Calculated properties

1. GeSi3C3Sn (Pm, no. 6): PW91 (remark: doubtful: it includes the strain energy of another functional's geometry) E_form 0.32 eV/atom